Computed values

* gaseous NiF(iPr-amd), name: (N,N'-diisopropylacetamidinato)fluoronickel: B2GP-PLYP-D3(BJ)//ωB97X-D3(BJ) (remark: the singlet is spin-contaminated, so the true gap may differ much) relative electronic energy of the singlet (triplet = 0) 0.53 eV